{"formula": "Na2FeU2(C2O4)6·4H2O", "sg": "No. 2", "xc": "r2SCAN+U", "mean Bader charge (Na) [e]": 0.91, "mean Bader charge (Fe) [e]": 1.58, "mean Bader charge (U) [e]": 2.81, "mean Bader charge (H) [e]": 0.64, "mean Bader charge (C) [e]": 1.75, "mean Bader charge (O) [e]": -1.26}
{"formula": "Ra2AcAg5S6", "sg": "C2/m", "xc": "r2SCAN+rVV10", "mean Bader charge (Ag) [e]": 0.32, "mean Bader charge (Ra) [e]": 1.52, "mean Bader charge (Ac) [e]": 2.02, "mean Bader charge (S) [e]": -1.11}
{"formula": "USb2", "sg": "P4/nmm", "xc": "r2SCAN+rVV10", "mean Bader charge (U) [e]": 1.47, "mean Bader charge (Sb) [e]": -0.73}
{"formula": "Ir3RhCo4", "sg": "No. 12", "xc": "r²SCAN", "mean Bader charge (Co) [e]": 0.31, "mean Bader charge (Rh) [e]": 0.02, "mean Bader charge (Ir) [e]": -0.41}
{"formula": "PbInF4", "sg": "P-1", "xc": "r²SCAN", "mean Bader charge (Pb) [e]": 1.60, "mean Bader charge (In) [e]": 1.58, "mean Bader charge (F) [e]": -0.80}
{"formula": "Ag2SrLi2Sb2", "sg": "No. 166", "xc": "r²SCAN", "mean Bader charge (Li) [e]": 0.87, "mean Bader charge (Sr) [e]": 1.44, "mean Bader charge (Ag) [e]": -0.39, "mean Bader charge (Sb) [e]": -1.20}
{"formula": "Zn2SrNa2S4", "sg": "No. 12", "xc": "r²SCAN", "mean Bader charge (Na) [e]": 0.87, "mean Bader charge (Sr) [e]": 1.51, "mean Bader charge (Zn) [e]": 0.91, "mean Bader charge (S) [e]": -1.27}
{"formula": "C14H14O3P2S", "sg": "No. 2", "xc": "r2SCAN+rVV10", "mean Bader charge (C) [e]": -0.25, "mean Bader charge (H) [e]": 0.09, "mean Bader charge (P) [e]": 3.40, "mean Bader charge (O) [e]": -1.54, "mean Bader charge (S) [e]": 0.05}
{"formula": "Al2AgCa5", "sg": "No. 140", "xc": "r²SCAN", "mean Bader charge (Ca) [e]": 1.26, "mean Bader charge (Ag) [e]": -2.15, "mean Bader charge (Al) [e]": -2.07}
{"formula": "Pd2Mg3Sr", "sg": "No. 191", "xc": "r²SCAN", "mean Bader charge (Sr) [e]": 1.29, "mean Bader charge (Mg) [e]": 1.29, "mean Bader charge (Pd) [e]": -2.58}
{"formula": "Mn(OH)Br", "sg": "P63mc", "xc": "r2SCAN+U+rVV10", "mean Bader charge (Mn) [e]": 1.48, "mean Bader charge (O) [e]": -1.35, "mean Bader charge (H) [e]": 0.58, "mean Bader charge (Br) [e]": -0.72}
{"formula": "Ga4ScCa3", "sg": "No. 123", "xc": "r²SCAN", "mean Bader charge (Ca) [e]": 1.29, "mean Bader charge (Sc) [e]": 1.41, "mean Bader charge (Ga) [e]": -1.32}
{"formula": "Ce6B2C3Br3", "sg": "No. 10", "xc": "r²SCAN", "mean Bader charge (Ce) [e]": 1.50, "mean Bader charge (B) [e]": -0.03, "mean Bader charge (C) [e]": -2.17, "mean Bader charge (Br) [e]": -0.81}
{"formula": "β-Cu2P2O7", "xc": "r2SCAN+U", "mean Bader charge (Cu) [e]": 1.35, "mean Bader charge (P) [e]": 3.91, "mean Bader charge (O) [e]": -1.50}
{"formula": "RuCo2La8", "sg": "No. 12", "xc": "r²SCAN", "mean Bader charge (La) [e]": 0.65, "mean Bader charge (Co) [e]": -1.68, "mean Bader charge (Ru) [e]": -1.85}
{"formula": "RhCoMn2As2", "sg": "No. 6", "xc": "r²SCAN", "mean Bader charge (Mn) [e]": 0.92, "mean Bader charge (Co) [e]": 0.03, "mean Bader charge (Rh) [e]": -0.49, "mean Bader charge (As) [e]": -0.69}